{"formula": "Cu (111), bare", "case": "tricarbonyl(trimethylenemethane)ruthenium adsorbed on a full inhibitor layer of 1,3-dimethylimidazol-2-ylidene (bound by IMe → C5H7N2* + ½ H2; 3.4 per nm²), less one molecule per cell,, cell footprint 1.48 nm²", "xc": "transition-state theory on optB88-vdW//r2SCAN+rVV10", "remark": "not checked against measurements; with estimated vibrations", "Arrhenius E_des for intact molecular desorption at 250 °C [eV]": 0.56, "150 °C rate constant for desorption as the intact molecule, as log10(k/s⁻¹)": 10.8, "250 °C rate constant for desorption as the intact molecule, as log10(k/s⁻¹)": 12.1, "350 °C rate constant for desorption as the intact molecule, as log10(k/s⁻¹)": 13.0}
{"formula": "W (110), bare", "case": "tetrakis(dimethylamido)hafnium adsorbed on a full inhibitor layer of 2,2,6,6-tetramethyl-3,5-heptanedione (enol) (bound by Hthd → C11H19O2* + ½ H2; 1.3 per nm²), cell footprint 1.48 nm²", "xc": "transition-state theory on optB88-vdW//r2SCAN+rVV10", "remark": "not checked against measurements; with estimated vibrations", "Arrhenius E_des for intact molecular desorption at 250 °C [eV]": 0.97, "150 °C rate constant for desorption as the intact molecule, as log10(k/s⁻¹)": 7.5, "250 °C rate constant for desorption as the intact molecule, as log10(k/s⁻¹)": 9.7, "350 °C rate constant for desorption as the intact molecule, as log10(k/s⁻¹)": 11.2}
{"formula": "amorphous TiO₂ surface bearing 4.1 OH groups per nm²", "case": "MoOCl4 adsorbed, cell footprint 1.46 nm²", "xc": "transition-state theory on ωB97M-V//r2SCAN+rVV10", "remark": "not checked against measurements; one patch of a glass that a learned potential made", "Arrhenius E_des for intact molecular desorption at 250 °C [eV]": 1.16, "150 °C rate constant for desorption as the intact molecule, as log10(k/s⁻¹)": 4.0, "250 °C rate constant for desorption as the intact molecule, as log10(k/s⁻¹)": 6.7, "350 °C rate constant for desorption as the intact molecule, as log10(k/s⁻¹)": 8.5, "450 °C rate constant for desorption as the intact molecule, as log10(k/s⁻¹)": 9.7}
{"formula": "a-MoO₃ surface (4.1 OH nm⁻²) representing the native oxide of molybdenum", "case": "HfCl4 adsorbed on a full inhibitor layer of aniline (bound by aniline + OH* → C6H6N* + H2O; 2.7 per nm²), less one molecule per cell,, cell footprint 1.46 nm²", "xc": "transition-state theory on r2SCAN+rVV10", "remark": "not checked against measurements; one patch of a glass that a learned potential made; with estimated vibrations", "Arrhenius E_des for intact molecular desorption at 250 °C [eV]": 1.37, "log10(A_des / s⁻¹) for molecular desorption at 250 °C": 17.8, "150 °C rate constant for desorption as the intact molecule, as log10(k/s⁻¹)": 1.5, "250 °C rate constant for desorption as the intact molecule, as log10(k/s⁻¹)": 4.6, "350 °C rate constant for desorption as the intact molecule, as log10(k/s⁻¹)": 6.7}
{"formula": "Ru (0001), bare", "case": "(cyclopentadienyl)tris(dimethylamido)hafnium adsorbed on a full inhibitor layer of acetylacetone (enol) (bound by Hacac → C5H7O2* + ½ H2; 2.5 per nm²), cell footprint 1.57 nm²", "xc": "transition-state theory on r2SCAN+rVV10", "remark": "not checked against measurements; with estimated vibrations", "Arrhenius E_des for intact molecular desorption at 250 °C [eV]": 0.92, "log10(A_des / s⁻¹) for molecular desorption at 250 °C": 19.1, "150 °C rate constant for desorption as the intact molecule, as log10(k/s⁻¹)": 8.2, "250 °C rate constant for desorption as the intact molecule, as log10(k/s⁻¹)": 10.3, "350 °C rate constant for desorption as the intact molecule, as log10(k/s⁻¹)": 11.7}
{"formula": "amorphous HfO₂ surface bearing 6.7 OH groups per nm²", "case": "H2O adsorbed on a full inhibitor layer of butylphosphonic acid (bound by BuPO3H2 + OH* → PC4H10O3* + H2O; 3.3 per nm²), cell footprint 1.19 nm²", "xc": "transition-state theory on rev-vdW-DF2//r2SCAN+rVV10", "remark": "r2SCAN+rVV10 missed its lab check on layers' densities and losses; includes a rearrangement of the surface; one patch of a glass that a learned potential made", "Arrhenius E_des for intact molecular desorption at 250 °C [eV]": 0.65, "150 °C rate constant for desorption as the intact molecule, as log10(k/s⁻¹)": 9.4, "250 °C rate constant for desorption as the intact molecule, as log10(k/s⁻¹)": 10.9, "350 °C rate constant for desorption as the intact molecule, as log10(k/s⁻¹)": 11.9, "450 °C rate constant for desorption as the intact molecule, as log10(k/s⁻¹)": 12.6}
{"formula": "bare TiC(100)", "case": "(dimethylamino)trimethylsilane adsorbed, 1.21 nm² cell", "xc": "transition-state theory on optB88-vdW//r2SCAN+rVV10", "remark": "not checked against measurements", "Arrhenius E_des for intact molecular desorption at 250 °C [eV]": 1.00, "150 °C rate constant for desorption as the intact molecule, as log10(k/s⁻¹)": 7.2, "250 °C rate constant for desorption as the intact molecule, as log10(k/s⁻¹)": 9.5, "350 °C rate constant for desorption as the intact molecule, as log10(k/s⁻¹)": 11.0, "450 °C rate constant for desorption as the intact molecule, as log10(k/s⁻¹)": 12.1}
{"formula": "amorphous SiO₂ surface bearing 4.1 OH groups per nm²", "case": "(dimethylamino)trimethylsilane adsorbed, cell footprint 1.45 nm²", "xc": "transition-state theory on optB88-vdW//r2SCAN+rVV10", "remark": "not checked against measurements; one patch of a glass that a learned potential made; the slab has a lower form", "Arrhenius E_des for intact molecular desorption at 250 °C [eV]": 1.21, "150 °C rate constant for desorption as the intact molecule, as log10(k/s⁻¹)": 4.0, "250 °C rate constant for desorption as the intact molecule, as log10(k/s⁻¹)": 6.7, "350 °C rate constant for desorption as the intact molecule, as log10(k/s⁻¹)": 8.6, "450 °C rate constant for desorption as the intact molecule, as log10(k/s⁻¹)": 9.9}
{"formula": "Mo (110), bare", "case": "TaCl5 adsorbed on a full inhibitor layer of aniline (bound by aniline → C6H6N* + ½ H2; 2.6 per nm²), cell footprint 1.54 nm²", "xc": "transition-state theory on r2SCAN+rVV10", "remark": "not checked against measurements; with estimated vibrations", "Arrhenius E_des for intact molecular desorption at 400 °C [eV]": 0.96, "log10(A_des / s⁻¹) for molecular desorption at 400 °C": 17.6, "250 °C rate constant for desorption as the intact molecule, as log10(k/s⁻¹)": 8.4, "400 °C rate constant for desorption as the intact molecule, as log10(k/s⁻¹)": 10.5, "550 °C rate constant for desorption as the intact molecule, as log10(k/s⁻¹)": 11.8}
{"formula": "a-Si₃N₄ with an areal density of 4.3 per nm² for NH₂ and 4.3 per nm² for NH", "case": "Mo(CO)6 adsorbed on a full inhibitor layer of acetic acid (bound by AcOH + NH2* → C2H3O2* + NH3; 4.3 per nm²), less one molecule per cell,, cell footprint 1.16 nm²", "xc": "transition-state theory on optB88-vdW//r2SCAN+rVV10", "remark": "not checked against measurements; one patch of a glass that a learned potential made; the slab has a lower form; with estimated vibrations", "Arrhenius E_des for intact molecular desorption at 250 °C [eV]": 0.65, "150 °C rate constant for desorption as the intact molecule, as log10(k/s⁻¹)": 8.6, "250 °C rate constant for desorption as the intact molecule, as log10(k/s⁻¹)": 10.1, "350 °C rate constant for desorption as the intact molecule, as log10(k/s⁻¹)": 11.1}
{"formula": "amorphous Al2O3 with 7.2 OH per nm²", "case": "Mo(C6H6)2 adsorbed, 1.11 nm² cell", "xc": "transition-state theory on rev-vdW-DF2//r2SCAN+rVV10", "remark": "not checked against measurements; a structure isn't fully relaxed; one patch of a glass that a learned potential made; the slab has a lower form", "Arrhenius E_des for intact molecular desorption at 250 °C [eV]": 0.68, "150 °C rate constant for desorption as the intact molecule, as log10(k/s⁻¹)": 8.4, "250 °C rate constant for desorption as the intact molecule, as log10(k/s⁻¹)": 9.9, "350 °C rate constant for desorption as the intact molecule, as log10(k/s⁻¹)": 11.0, "450 °C rate constant for desorption as the intact molecule, as log10(k/s⁻¹)": 11.7}
{"formula": "hydroxylated monoclinic ZrO₂(-111) with 4.5 bridging OH nm⁻²", "case": "(ethylcyclopentadienyl)(pyrrolyl)ruthenium adsorbed, cell footprint 1.33 nm²", "xc": "transition-state theory on ωB97M-V//r2SCAN+rVV10", "remark": "not checked against measurements", "Arrhenius E_des for intact molecular desorption at 250 °C [eV]": 1.68, "150 °C rate constant for desorption as the intact molecule, as log10(k/s⁻¹)": -1.3, "250 °C rate constant for desorption as the intact molecule, as log10(k/s⁻¹)": 2.5, "350 °C rate constant for desorption as the intact molecule, as log10(k/s⁻¹)": 5.1, "450 °C rate constant for desorption as the intact molecule, as log10(k/s⁻¹)": 6.9}
{"formula": "Pt (111), bare", "case": "bis(cyclopentadienyl)dimethylhafnium adsorbed, cell footprint 1.07 nm²", "xc": "transition-state theory on r2SCAN+rVV10", "remark": "a lower, reacted state exists; its electronic state is in doubt", "Arrhenius E_des for intact molecular desorption at 250 °C [eV]": 2.06, "log10(A_des / s⁻¹) for molecular desorption at 250 °C": 19.7, "150 °C rate constant for desorption as the intact molecule, as log10(k/s⁻¹)": -4.8, "250 °C rate constant for desorption as the intact molecule, as log10(k/s⁻¹)": -0.1, "350 °C rate constant for desorption as the intact molecule, as log10(k/s⁻¹)": 3.0, "450 °C rate constant for desorption as the intact molecule, as log10(k/s⁻¹)": 5.3}
{"formula": "wurtzite CoO(0001) with 5.7 bridging OH per nm² (a model of native cobalt oxide)", "case": "HfCl4 adsorbed on a full inhibitor layer of aniline (bound by aniline + OH* → C6H6N* + H2O; 3.6 per nm²), less one molecule per cell,, cell footprint 1.40 nm²", "xc": "transition-state theory on optB88-vdW//r2SCAN+rVV10", "remark": "not checked against measurements; this method nearly closes the oxide's gap; with estimated vibrations", "Arrhenius E_des for intact molecular desorption at 250 °C [eV]": 2.59, "150 °C rate constant for desorption as the intact molecule, as log10(k/s⁻¹)": -12.9, "250 °C rate constant for desorption as the intact molecule, as log10(k/s⁻¹)": -7.0, "350 °C rate constant for desorption as the intact molecule, as log10(k/s⁻¹)": -3.0}
{"formula": "amorphous Ta₂O₅ surface bearing 4.7 OH groups per nm²", "case": "ethanol adsorbed, cell footprint 1.27 nm²", "xc": "transition-state theory on r2SCAN+rVV10", "remark": "not checked against measurements; one patch of a glass that a learned potential made; the slab has a lower form", "Arrhenius E_des for intact molecular desorption at 250 °C [eV]": 1.08, "log10(A_des / s⁻¹) for molecular desorption at 250 °C": 17.1, "150 °C rate constant for desorption as the intact molecule, as log10(k/s⁻¹)": 4.2, "250 °C rate constant for desorption as the intact molecule, as log10(k/s⁻¹)": 6.7, "350 °C rate constant for desorption as the intact molecule, as log10(k/s⁻¹)": 8.4, "450 °C rate constant for desorption as the intact molecule, as log10(k/s⁻¹)": 9.5}
{"formula": "bare TiN(100)", "case": "MoOF4 adsorbed on a full inhibitor layer of bis(dimethylamino)dimethylsilane (bound by SiMe2(NMe2)2 → SiC4H12N* + C2H6N*; 1.1 per nm²), 1.78 nm² cell", "xc": "transition-state theory on rev-vdW-DF2//r2SCAN+rVV10", "remark": "not checked against measurements; its electronic state is in doubt; with estimated vibrations", "Arrhenius E_des for intact molecular desorption at 400 °C [eV]": 4.11, "250 °C rate constant for desorption as the intact molecule, as log10(k/s⁻¹)": -21.3, "400 °C rate constant for desorption as the intact molecule, as log10(k/s⁻¹)": -12.4, "550 °C rate constant for desorption as the intact molecule, as log10(k/s⁻¹)": -6.8}
{"formula": "AlN(0001) with 3/4 ML NH₂ and 1/4 ML NH₃ on the top-layer Al atoms", "case": "3-hexyne adsorbed, cell footprint 1.00 nm²", "xc": "transition-state theory on HSE06-D3(BJ)//r2SCAN+rVV10", "remark": "not checked against measurements; the polar slab has an unscreened field", "Arrhenius E_des for intact molecular desorption at 250 °C [eV]": 0.44, "150 °C rate constant for desorption as the intact molecule, as log10(k/s⁻¹)": 11.4, "250 °C rate constant for desorption as the intact molecule, as log10(k/s⁻¹)": 12.5}